DFT results

Formula  Symmetry  System  Method  Remark  Result
Ti–Au pair (neutral atoms, isolated)  -  for the lowest-energy unrestricted determinant found  scalar-relativistic r2SCAN  -  ⟨S²⟩ at 0.3 Å 3.76; ⟨S²⟩ at 0.35 Å 3.76; ⟨S²⟩ at 0.4 Å 0.76; ⟨S²⟩ at 0.45 Å 0.75; ⟨S²⟩ at 0.5 Å 3.76; ⟨S²⟩ at 0.6 Å 8.75
aqueous equilibrium [SiO(OH)3]⁻ + C6H6O3 ⇌ [Si(C6H5O3)(OH)4]⁻  -  ligand, in any protonation state: maltolate  ωB97M-V/SMD//B3LYP-D4 with 12 explicit outer waters  not checked against measurements, and ωB97M-V/SMD's mean absolute error on binding constants is 1.8 log units  log K$_{eq}$ at 25 °C -2.6; ΔG° of reaction at 25 °C 14.6 kJ mol⁻¹
AlN(0001) with 0.75 ML NH$_{2}$ + 0.25 ML NH$_{3}$ on the surface Al atoms  -  reaction Mo(cht)(CO)3 → Mo(cht)(CO)2* + CO (Mo(cht)(CO)3 = tricarbonyl(cycloheptatriene)molybdenum), supercell area 1.00 nm², p$_{gas}$ = 10 Pa  transition-state theory on ωB97M-V//r2SCAN+rVV10  r2SCAN+rVV10 missed its lab check on sticking probabilities; the polar slab has an unscreened field  log10(net TOF / s⁻¹) at 150 °C, without competing reactions -11.8; log10(net TOF / s⁻¹) at 250 °C, without competing reactions -9.8; log10(net TOF / s⁻¹) at 350 °C, without competing reactions -8.4; log10(net TOF / s⁻¹) at 450 °C, without competing reactions -7.3
wurtzite AlN with Mg on 25% of the cation sites and Ta on 12.5% of the cation sites  -  (0001) film at -1% biaxial strain, one quasi-random Al30Mg12Ta6N48 cell  r2SCAN+rVV10  -  mean BEC of N perpendicular to c -2.57 e; mean Z*$_{∥}$(N), parallel to c -2.75 e
calcium-doped wurtzite ZnO (33.3% of cation sites)  -  fully relaxed, single Zn$_{32}$Ca$_{16}$O$_{48}$ SQS, single domain  r2SCAN+rVV10  not checked against measurements  elastic constant C$_{11}$ 162 GPa; elastic constant C$_{12}$ 114 GPa; elastic constant C$_{13}$ 101 GPa; elastic constant C$_{33}$ 121 GPa; elastic constant C$_{44}$ 34 GPa
wurtzite GaN co-doped with Zn (8.33% of cation sites) and Ti (8.33% of cation sites)  -  film orientation (0001), 0% biaxial strain, Ga$_{40}$Zn$_{4}$Ti$_{4}$N$_{48}$ simulation cell, one quasi-random structure  r²SCAN  the same calculation in r2SCAN+rVV10 missed its lab check  optical dielectric constant normal to the c-axis 5.75; high-frequency dielectric constant parallel to the c axis 6.06
diamond cubic Si  Fd$\bar{3}$m  zirconium substitutional (Zr$_{Si}$), charge 0, atom: Si with 4 Si at 2.36 to 2.38 Å, 3.7 Å from the defect  r2SCAN ΔSCF  such values missed their lab check; one k-point can split like atoms by about 0.3 eV; the frozen core may make Si's shifts 10 to 20% too large  binding-energy shift of the Si 2p photoemission peak from its position in the defect-free material 0.16 eV; initial-state term of ΔE$_{B}$(Si 2p) (defective minus perfect crystal) 0.20 eV; final-state term of the Si 2p CLS (referenced to the defect-free bulk) -0.04 eV
O vacancy near the SiO$_{2}$/Si(001) interface (model 3)  -  d = 0.3 Å into Si from interface 1, 2 bonded Si neighbours  HSE06  one site in one model; shallow levels aren't counted  stable defect charge state q from VBM to CBM of Si 0.00 e
CNC(CH2)NC* dissociation into CH2CNC* and CN* on N-precovered Ru(0001) (3.9 N/nm²)  -  lateral cell area: 1.02 nm²  harmonic transition-state theory on r2SCAN+rVV10//rev-vdW-DF2  the same calculation in rev-vdW-DF2 missed its lab check on clean surfaces' barriers; the layer rearranges into a higher form than its reference, and a lower one may exist; the search may have missed a lower arrangement of the layer  log10 of the rate constant of the forward reaction in s⁻¹ at 200 °C 1.8; log10 of the rate constant of the forward reaction in s⁻¹ at 300 °C 3.9; log10 of the rate constant of the forward reaction in s⁻¹ at 400 °C 5.4; common logarithm of the rate constant of the back reaction in s⁻¹ per site, at 300 °C and unit coverages 3.6
bare RuAl(110)  -  Mo atom (in C5MoO5; bonded to 5 C and O, and to 2 Al of the surface) of reacted Mo(CO)6 (split into C5MoO5 (on Al and Ru) and CO (on Al and Ru)), coverage 1.00 per nm²  r2SCAN on r2SCAN+rVV10 geometries  other products may be lower  net Bader charge of the molybdenum atom in the ground state 1.11 e; Bader atomic charge q(Mo) in the core-hole final state, hole charge counted 0.74 e; gain in QTAIM electron population of the adsorbate due to the core hole (exaggerates the charge transfer) 0.98
Na–Ir pair (neutral atoms, isolated)  -  most stable electronic state found  scalar-relativistic r2SCAN  -  HOMO eigenvalue at an interatomic distance of 0.25 Å -7.26 eV; HOMO eigenvalue at an interatomic distance of 0.3 Å -6.89 eV; HOMO eigenvalue at an interatomic distance of 0.35 Å -6.97 eV; HOMO eigenvalue at an interatomic distance of 0.4 Å -6.96 eV; HOMO eigenvalue at an interatomic distance of 0.45 Å -6.76 eV; HOMO eigenvalue at an interatomic distance of 0.5 Å -6.21 eV
subsurface interstitial Cl under the Pt(111) surface  -  2.1 Cl atoms/nm², most stable site 2.15 to 4.3 Å deep  RPBE on rescaled rev-vdW-DF2 geometries  the same calculation in rev-vdW-DF2 missed its lab check on pure metals; a host atom moved far off its site  energy change on inserting one Cl atom into the solid from gaseous HCl with evolution of ½ H$_{2}$ gas (negative if energy is released) 4.42 eV; E$_{rel}$ with respect to Cl_ads 4.47 eV
Ir_i in amorphous Pd$_{78}$Cu$_{6}$Si$_{16}$  -  geometry-optimized from the largest cavities, site average  RPBE on r2SCAN geometries  not checked against measurements; a learned potential made the glass  solution energy referenced to bulk Ir 1.08 eV; formation energy of the saddle-point configuration of the lowest-barrier hop, with μ_Ir = E(bulk Ir) 1.97 eV
TiAl$_{3}$  I4/mmm  one N atom captured by the Ti monovacancy, 4 Al and 1 Ti around the nitrogen atom  r2SCAN+rVV10 on rescaled r2SCAN geometries  not checked against measurements  interstitial N–vacancy binding energy without zero-point correction (positive = attractive) 0.15 eV; zero-point-corrected vacancy binding energy E$_{bind}$ of interstitial N (ZPE from r2SCAN, positive when binding is favorable) 0.16 eV
a-GaZnO (Ga:Zn = 1:5)  -  O atom (bonded to 4 Zn; 3.45 Å from the defect) at interstitial H (charge -1; as a hydroxyl; nearest metals Zn at 2.5 Å, Zn at 2.6 Å, Zn at 2.7 Å, Zn at 3.0 Å and Zn at 3.0 Å)  LAK on r2SCAN geometries  such values missed their lab check; a learned potential made the glass; it may ionize in a larger cell; metals trap two of the electrons, and in HSE06 such forms are almost never as stable as charge +1  ¹⁷O quadrupole coupling C_Q (eQV_zz/h) 1.97 MHz
e + GaHCl$_{2}$ → Cl + GaHCl+ + 2e (dissociative ionization, gas phase)  -  -  B2GP-PLYP-D3(BJ)//ωB97X-D3(BJ)  not checked against measurements  0 K thermochemical threshold energy 11.81 eV